Calculated properties

Formula, Symmetry, Case, Theory, Remark, ω_max(Γ) [1/cm]
CdI2-type NiO₂, -, uniaxial [1-100] strain of -1.6%, r²SCAN+D3(BJ), without LO-TO splitting, 689
InGa₃Sb₂As₂, P3m1, -, r2SCAN, without LO-TO splitting, 249
NiAs-type TiS, -, under biaxial strain of -0.8% in the (10-10) plane, LDA, without LO-TO splitting, 380
Zr₅Ru₃, P4/mmm, uniaxial [110] strain of -1.5%, PBEsol, without LO-TO splitting, 247